## Pd3NiSn2Sb6 (space group R-3, No. 148), (10-10)-plane biaxial strain: +1%
DFT (PBEsol) results
N(E) within ~0.4 eV of EF: 0.436 states/eV per atom
strain energy Es: 1.205 meV atom⁻¹
average in-plane stress (tensile positive): 0.892 GPa

## Hf2Zr5C3N4 (space group R3m, No. 160)
DFT (PBEsol) results
N(E) within ~0.4 eV of EF: 0.244 states/eV per atom

## HfTiNb2Si8 (space group P2, No. 3)
rSCAN results
N(E) within ~0.4 eV of EF: 0.260 states/eV per atom

## Sc3Co4Si4 (space group Immm)
DFT (r2SCAN) results
N(E) within ~0.4 eV of EF: 0.679 states/eV per atom

## In5BP6 (space group C2/m), at 15 GPa
DFT (PBEsol) results
N(E) within ~0.4 eV of EF: 0.337 states/eV per atom

## MnCoNi14 (space group Amm2, No. 38), uniaxial strain ∥ [010]: -2.4%
DFT (PBEsol) results
N(E) within ~0.4 eV of EF: 1.453 states/eV per atom
spin polarisation in the vicinity of the Fermi level: -48.85 %
maximum local spin moment: 2.874 μB
strain energy Es: 6.241 meV atom⁻¹
applied uniaxial stress (σ > 0 for tension): -8.291 GPa

## Ba2CoPO6 (space group Fm-3m, No. 225), non-spin-polarized
DFT (r2SCAN) results
N(E) within ~0.4 eV of EF: 0.658 states/eV per atom

## α-Sr2CrO4 (space group I4/mmm, No. 139), two-up, one-down spin sequence
DFT (PBEsol) results
N(E) within ~0.4 eV of EF: 0.432 states/eV per atom
spin polarisation in the vicinity of the Fermi level: 22.49 %
maximum local spin moment: 1.574 μB
energy relative to the ferromagnetically initialized state: 29.09 meV per Cr atom

## Nb10Pb7 (space group P-31m, No. 162), (0001)-plane biaxial strain: -0.8%
HISS results
N(E) within ~0.4 eV of EF: 0.442 states/eV per atom
strain energy Es: 1.996 meV atom⁻¹
average in-plane stress (tensile positive): -1.983 GPa

## OsCo5Ga6 (space group Immm)
DFT-LDA results
N(E) within ~0.4 eV of EF: 0.506 states/eV per atom

## ordered Cu5Al0.5In0.5 (space group P-62m, No. 189)
DFT (r2SCAN) results
N(E) within ~0.4 eV of EF: 0.270 states/eV per atom

## Hf2CuCo3 (space group P63/mmc, No. 194)
DFT (PBEsol) results
N(E) within ~0.4 eV of EF: 1.186 states/eV per atom
spin polarisation in the vicinity of the Fermi level: -16.45 %
maximum local spin moment: 0.241 μB

## Ni5Ag3In4 (space group P3m1), +4.5% uniaxial strain along [11-20]
DFT (r2SCAN) results
N(E) within ~0.4 eV of EF: 0.585 states/eV per atom
applied uniaxial stress (σ > 0 for tension): 2.227 GPa

## Fe3Ir4Si (space group I4/mmm, No. 139)
HISS results
N(E) within ~0.4 eV of EF: 0.249 states/eV per atom
maximum local spin moment: 3.759 μB

## NpSi3 (space group P4/mmm, No. 123), (001)-plane biaxial strain: +0.8%
DFT (r2SCAN) results
N(E) within ~0.4 eV of EF: 0.672 states/eV per atom
maximum local spin moment: 2.959 μB
strain energy Es: 1.405 meV atom⁻¹
average in-plane stress (tensile positive): 1.865 GPa

## La4Sn3 (space group R-3, No. 148)
DFT (r2SCAN) results
N(E) within ~0.4 eV of EF: 0.535 states/eV per atom
arithmetic mean of the Voigt and Reuss shear moduli: 23.56 GPa
Hill-averaged Young's modulus: 55.56 GPa
elastic stiffness coefficient c11: 58.82 GPa
elastic stiffness coefficient c12: 19.83 GPa
elastic stiffness coefficient c13: 12.81 GPa

## TiRuSi (space group Pnma, No. 62), uniaxial strain ∥ [010]: -2%
HSE12s results
remark: doubtful: the average over energy may be far from the value at the Fermi level itself, and can even change the other way
N(E) within ~0.4 eV of EF: 0.180 states/eV per atom

## Ti3Ru4Ni2Al3 (space group P3m1)
hybrid DFT (HSE06) results
N(E) within ~0.4 eV of EF: 0.387 states/eV per atom

## Ba6Zn2CdIn3 (space group Immm)
r2SCAN+SOC results
N(E) within ~0.4 eV of EF: 0.744 states/eV per atom

## Mg3HfTi2Ag6 (space group Cmmm, No. 65)
AM05 results
N(E) within ~0.4 eV of EF: 0.778 states/eV per atom
spin polarisation in the vicinity of the Fermi level: 3.07 %
maximum local spin moment: 0.695 μB

## Sc6O3N2 (space group C2/m)
DFT (PBEsol) results
N(E) within ~0.4 eV of EF: 0.350 states/eV per atom

## CuIn4MnSe8 (space group R3m, No. 160)
DFT (PBEsol) results
N(E) within ~0.4 eV of EF: 0.220 states/eV per atom
spin polarisation in the vicinity of the Fermi level: 36.68 %
maximum local spin moment: 3.725 μB

## WAs (space group Cmcm, No. 63), (001)-plane biaxial strain: -1.5%
hybrid DFT (HSE06) results
N(E) within ~0.4 eV of EF: 0.427 states/eV per atom
strain energy Es: 8.001 meV atom⁻¹
average in-plane stress (tensile positive): -5.397 GPa

## Ti2PtSiGe (space group Immm, No. 71)
HISS+SOC results
remark: doubtful: the average over energy may be far from the value at the Fermi level itself, and can even change the other way
N(E) within ~0.4 eV of EF: 0.360 states/eV per atom

## VAu2 (space group Cmcm, No. 63), uniaxial strain ∥ [100]: -4.5%
hybrid DFT (HSE06) results
remark: doubtful
N(E) within ~0.4 eV of EF: 0.315 states/eV per atom
maximum local spin moment: 2.494 μB
strain energy Es: 19.25 meV atom⁻¹
applied uniaxial stress (σ > 0 for tension): -8.935 GPa

## Fe5Ni6Al (space group Immm), +0.75% uniaxial strain along [001]
hybrid DFT (HSE06) results
N(E) within ~0.4 eV of EF: 0.279 states/eV per atom
spin polarisation in the vicinity of the Fermi level: -24.17 %
maximum local spin moment: 3.347 μB

## Bi2Ge3S3Te3 (space group R3m, No. 160)
hybrid DFT (HSE06) results
N(E) within ~0.4 eV of EF: 0.197 states/eV per atom

## Ta4CoCu3Al4 (space group Amm2, No. 38)
MS-PBEl results
N(E) within ~0.4 eV of EF: 0.710 states/eV per atom

## V4Rh4As3P (space group Pm, No. 6), fixed Nb4Rh4As3P cell
r2SCAN+rVV10 results
N(E) within ~0.4 eV of EF: 0.712 states/eV per atom
spin polarisation in the vicinity of the Fermi level: 22.40 %
maximum local spin moment: 1.827 μB

## FeB2 (space group P6/mmm, No. 191)
DFT (r2SCAN) results
N(E) within ~0.4 eV of EF: 0.613 states/eV per atom
spin polarisation in the vicinity of the Fermi level: -44.71 %
maximum local spin moment: 0.916 μB

## B13P2 (space group R-3m, No. 166)
SCAN results
N(E) within ~0.4 eV of EF: 0.194 states/eV per atom

## Pt2Ta2SSe7 (space group P3m1, No. 156)
r2SCAN+D3(BJ) results
N(E) within ~0.4 eV of EF: 0.319 states/eV per atom